hexagonal Bi2Si3O9 (space group P6_3/m), holes by r2SCAN with spin–orbit coupling -> maximum S²σ/τ at room temperature 6.3 ×10¹⁰ W/(m K² s), maximum S²σ/τ at 600 K 16 ×10¹⁰ W/(m K² s), maximum S²σ/τ at 900 K 22 ×10¹⁰ W/(m K² s)